Computed values

- Ru$_7$Ag$_3$ in P-6m2, No. 187: LDA density of electronic states g(E) within roughly 0.2 eV on either side of the Fermi level 0.661 states/eV per atom
- Ni$_2$ZrGeN$_4$ in Cm, No. 8: PBEsol density of electronic states g(E) within roughly 0.2 eV on either side of the Fermi level 0.375 states/eV per atom
- ZrTaSi$_2$ in Pmc2$_1$, No. 26: LAK density of electronic states g(E) within roughly 0.2 eV on either side of the Fermi level 0.392 states/eV per atom
- hcp Al in P63/mmc, +1.5% shear strain between [1-100] and [11-20]: PBEsol (remark: doubtful: the differences between the cells may be largely numerical noise or rounding) density of electronic states g(E) within roughly 0.2 eV on either side of the Fermi level 0.413 states/eV per atom, Fermi-surface average of v$_F$ 14.95 10⁵ m/s
- hcp Cr in P63/mmc: PBEsol density of electronic states g(E) within roughly 0.2 eV on either side of the Fermi level 1.520 states/eV per atom, Fermi-surface average of v$_F$ 3.275 10⁵ m/s
- 2H-NbSe$_2$ in P6$_3$/mmc, No. 194, +0.5% (0001) biaxial strain: r2SCAN+D3(BJ) density of electronic states g(E) within roughly 0.2 eV on either side of the Fermi level 0.892 states/eV per atom, energy difference ΔE with respect to the unstrained lattice 0.618 meV/atom, average in-plane normal stress (+ tensile, − compressive) 0.992 GPa
- Co3PtSi4 in R3: SCAN density of electronic states g(E) within roughly 0.2 eV on either side of the Fermi level 0.425 states/eV per atom
- GeSb2Te4 in R-3m: LDA density of electronic states g(E) within roughly 0.2 eV on either side of the Fermi level 0.340 states/eV per atom
- Ge$_2$C$_3$ in R-3m, No. 166: r2SCAN density of electronic states g(E) within roughly 0.2 eV on either side of the Fermi level 0.151 states/eV per atom
- CuBiSe2 in R3m: AM05 density of electronic states g(E) within roughly 0.2 eV on either side of the Fermi level 0.416 states/eV per atom, Fermi-surface average of v$_F$ 4.204 10⁵ m/s
- Pt$_7$GeSi in P3m1, No. 156: PBE density of electronic states g(E) within roughly 0.2 eV on either side of the Fermi level 0.498 states/eV per atom
- CdO2Sr in P4/mmm, #123, in the SrFeO2 lattice: r2SCAN+rVV10 density of electronic states g(E) within roughly 0.2 eV on either side of the Fermi level 0.125 states/eV per atom
- HfTiSe3Te, sheet: WC (remark: doubtful) density of electronic states g(E) within roughly 0.2 eV on either side of the Fermi level 0.271 states/eV per atom
- CoAgCu$_2$ in Pmm2, No. 25: PBEsol density of electronic states g(E) within roughly 0.2 eV on either side of the Fermi level 0.881 states/eV per atom, Fermi-surface average of v$_F$ 2.937 10⁵ m/s, near-E$_F$ spin polarization -61.38 %, largest local spin magnetic moment μ$_{spin}$ 1.509 Bohr magnetons
- InAsAl$_2$N$_4$ in P-42m, No. 111: r2SCAN density of electronic states g(E) within roughly 0.2 eV on either side of the Fermi level 0.107 states/eV per atom
- ZrTiSe$_2$Te$_2$ in P2/m, No. 10: LAK density of electronic states g(E) within roughly 0.2 eV on either side of the Fermi level 0.228 states/eV per atom